With r2SCAN+rVV10, we obtain for the lanthanum copper iodide LaCuI (space group P3̄m1) an exfoliation energy of 14.56 meV/Å².
Calculations on the tantalum tungsten sulfide TaWS₄ (space group Pm) with r2SCAN+rVV10 yield an exfoliation energy of 24.4 meV/Å².
With r2SCAN+rVV10, we obtain for 3R-NbS₂ an exfoliation energy of 22.29 meV/Å².
Calculations on the yttrium nitride Y₃N₂ (space group R3̄m) with r2SCAN+D4 yield an exfoliation energy of 139.6 meV/Å² and an exfoliation energy without the dispersion term of 129.01 meV/Å².
Calculations on the zirconium tungsten oxide ZrW₂O₈ (space group P3̄m1) with r2SCAN+rVV10 yield an exfoliation energy of 34.0 meV/Å² and an exfoliation energy without the dispersion term of 17.28 meV/Å².
Calculations on AsTeSe4 (space group C2/m) with r2SCAN+rVV10 yield an exfoliation energy of 21.8 meV/Å² and an exfoliation energy without the dispersion term of 6.62 meV/Å².
Calculations on AsSbSe₃ (space group Pnma) with r2SCAN+D4 yield an exfoliation energy of 19.6 meV/Å².
Calculations on the manganese titanium selenide MnTiSe₄ (space group P2/m) with r2SCAN+rVV10 yield an exfoliation energy of 20.7 meV/Å² and an exfoliation energy without the dispersion term of 4.44 meV/Å².